With r2SCAN, we obtain for ordered Mg0.5Zn0.5Cu (Fm-3m) a minimum Cu–Zn interatomic distance of 2.60 Å and a minimum Mg–Cu interatomic distance of 2.60 Å.